Calculated properties

Task: estimate the r2SCAN meta-GGA result for Ru substituting for Ir in Ba3Ir4Ge4 (space group I-42m) (1 in 12).
Answer: substitution energy 0.5 eV

Task: estimate the HSE06 hybrid DFT result for the $\mathrm{Na_{Ca}}$ defect in orthorhombic CaVO$_{3}$ (space group Pnma) (1-in-8 replacement) (remark: doubtful: it includes the strain energy of another functional's geometry).
Answer: substitution energy 2.2 eV

Q: What does MACE-MPA-0 (machine-learned potential) give for the $\mathrm{Sc_{Al}}$ defect in tetragonal Pt$_{3}$Al (space group P4/mbm) (1-in-8 replacement)?
A: The substitution energy is -1.1 eV.

Task: estimate the MACE-MPA-0 (machine-learned potential) result for the $\mathrm{Te_{Al}}$ defect in calcium titanate-type MgAl$_{2}$O$_{4}$ (1-in-12 replacement).
Answer: substitution energy 8.9 eV

Q: What does optPBE-vdW give for the $\mathrm{Ga_{Sn}}$ defect (10-fold site) in Pd$_{2}$AgSn$_{4}$ (space group R$\bar{3}$m) (1-in-16 replacement) (remark: doubtful: it includes the strain energy of another functional's geometry)?
A: The substitution energy is 0.0 eV.

Task: estimate the PET-OMAD-S (machine-learned potential) result for Ta substituting for Zr in YZr3N4 (space group Pm-3m) (1 in 12).
Answer: substitution energy 1.7 eV

Task: estimate the DFT-LDA result for the $\mathrm{Mn_{Mo}}$ defect in D019 MoIr$_{3}$ (1-in-6 replacement) (remark: doubtful: it includes the strain energy of another functional's geometry).
Answer: substitution energy 1.1 eV

Task: estimate the r2SCAN+rVV10 result for In substituting for Zn in MgHg2Zn2Se5 (space group I-4m2) (1 in 10) (remark: doubtful: it includes the strain energy of another functional's geometry).
Answer: substitution energy 0.9 eV